Simulation summary

formula & case & functional & remark & result \\
\hline
C diffusion along the coincidence interface of Mo(001) with TiN(001) & near-coincidence 8:9 cell, rotated through 45°, TiN layer under -0.7% and -0.7% in-plane strain & RPBE & the same calculation in r2SCAN missed its lab check; an idealized interface & segregation energy from the energetically most favorable site in bulk molybdenum (negative if exothermic) -2.05 eV \\
Zn-decorated Σ3(110) twist GB in bcc-Mo & areal solute density 1.19 atoms/nm² & r²SCAN & this method missed its lab check & lowest segregation energy E_seg,min with respect to the most stable solute site in bulk Mo (negative if bound) -0.15 eV \\